SevenNet-0 (machine-learned potential) predicts that Pd2NiPtGe4 (Pm) (-0.8% (001) biaxial strain) has an energy relative to the unstrained cell of 0.697 meV/atom and a mean in-plane stress, positive in tension of -0.884 GPa.

PET-OMAD-S (machine-learned potential) predicts that MgW (Cmmm) (-1.5% (001) biaxial strain) has an energy relative to the unstrained cell of 10.56 meV/atom and a mean in-plane stress, positive in tension of -6.945 GPa.